Compound & Symmetry & Case & experimental value & Method & Remark & Result \\
\hline
NbZrV$_{2}$Si$_{4}$ & Pmm2, no. 25 & - & - & rev-vdW-DF2 & - & density of states N(E) averaged over approximately E$_{F}$ ± 0.2 eV 0.698 states/eV per atom \\
LaZnPO & P4/nmm, no. 129 & (100) plane strained biaxially by -1% & - & DFT-PBE & - & lowest optical phonon frequency at Γ (imaginary shown as negative) 62.69 1/cm \\
MgCd$_{2}$Zn$_{2}$S$_{5}$ & R3m, no. 160 & P = 6 GPa & - & DFT-PBE & - & a-axis lattice constant 3.889 Å; length of lattice vector c 48.42 Å; D$_{calc}$ 4.243 g/cm^3; average distance from each atom to its closest neighbor 2.357 Å; min. S–1NN distance 2.290 Å; d$_{max}$ from S to its first coordination shell 2.481 Å \\
Hf$_{3}$TiO$_{8}$ & I$\bar{4}$2m, no. 121 & under uniaxial strain of +1.2% in the [110] direction & - & DFT (r2SCAN) & doubtful & CBM effective mass 2.87 m₀ \\
NiSnNb$_{2}$O$_{8}$ & C2/m, no. 12 & - & - & DFT-PBE & - & min. O–1NN distance 1.777 Å; d$_{max}$ from O to its first coordination shell 2.149 Å \\
Cd$_{2}$SnMgO$_{4}$ & Pmm2, no. 25 & - & - & PBE+U & - & calculated smallest valence-to-conduction band gap at the same k-point 1.736 eV \\
Y$_{2}$Bi$_{2}$AsCl & P3m1, no. 156 & - & - & PBE+D3(BJ) & - & atomic volume 29 Å^3/atom \\
MoZrN2 & P-6m2 & - & - & DFT (LDA) & - & atomic volume 11 Å^3/atom \\
Ti$_{3}$Mn$_{3}$Sn$_{2}$ & P$\bar{6}$m2, no. 187 & +1% [0001] uniaxial strain, lateral dimensions fixed & - & DFT-PBE & doubtful & average distance from each atom to its closest neighbor 2.792 Å; min. Ti–1NN distance 2.753 Å; d$_{max}$ from Ti to its first coordination shell 3.067 Å \\
ScInN$_{2}$ & R$\bar{3}$m, no. 166 & - & - & PET-MAD-S 1.6 (machine-learned potential) & - & atomic volume 12 Å^3/atom \\
HfN & P63/mmc & - & - & DFT (LDA) & - & density of states N(E) averaged over approximately E$_{F}$ ± 0.2 eV 0.247 states/eV per atom \\
Hf$_{3}$TiN$_{4}$ & Pm$\bar{3}$m, no. 221 & - & - & DFT-PBE & - & density of states N(E) averaged over approximately E$_{F}$ ± 0.2 eV 0.398 states/eV per atom \\
GaAlP2 & P-4m2 & - & - & DFT-PBEsol & - & m$_{h}$* (harmonic average over directions) 0.272 m₀ \\
BaLaBiH8 & C2 & - & - & DFT-PBEsol & - & calculated smallest valence-to-conduction band gap at the same k-point 1.348 eV \\
Sr2ZnMoO6 & I4/m & - & - & DFT-PBEsol & doubtful & m$_{h}$* (harmonic average over directions) 0.791 m₀ \\
Cd4HgSe5 & I-4 & - & - & DFT-PBEsol & - & D$_{calc}$ 6.140 g/cm^3; average distance from each atom to its closest neighbor 2.635 Å; a-axis lattice constant 9.633 Å; length of lattice vector c 6.092 Å; mean distance d$_{avg}$ of the 4 nearest atoms from the Se site 2.638 Å \\
AlBN2 & P3m1 & +2.4% uniaxial strain along [0001] & - & BLYP & - & ⟨ε$_{∞}$⟩ 4.782; directionally averaged long-wavelength refractive index 2.187; double refraction (n$_{e}$ − n$_{o}$) 0.036 \\
AlPO4 & P63mc & -2.4% biaxial strain in the (0001) plane & - & DFT-PBE & - & calculated smallest valence-to-conduction band gap at the same k-point 5.265 eV \\
InLi3H8N4 & I-4 & - & - & revTPSS & - & calculated smallest valence-to-conduction band gap at the same k-point 1.362 eV \\
Hf$_{3}$Co$_{3}$GeSi$_{2}$ & P$\bar{6}$, no. 174 & - & - & rVV10 & - & formation energy per atom -0.7 eV/atom \\
hexagonal boron nitride & - & - & band gap = 5.97 eV (hexagonal, single crystal) & GW (G₀W₀@PBE) & - & calculated band-gap energy 4.9 eV \\
PdNi$_{2}$ & Immm, no. 71 & without spin polarization & - & DFT-PBE & - & relative energy E$_{rel}$ (FM-initialized state taken as zero) 75.84 meV per Ni atom \\
HfTi7N8 & P2/m & - & - & DFT-PBEsol & - & min. Ti–1NN distance 2.084 Å; d$_{max}$ from Ti to its first coordination shell 2.161 Å \\
chromium ditelluride (CrTe$_{2}$) & - & two-dimensional crystal, +0.8% uniaxial strain along the shortest lattice vector & - & DFT-PBE & - & density of states N(E) averaged over approximately E$_{F}$ ± 0.2 eV 0.584 states/eV per atom; spin polarization near E$_{F}$ 67.42 %; maximum site-projected spin moment 2.691 μB \\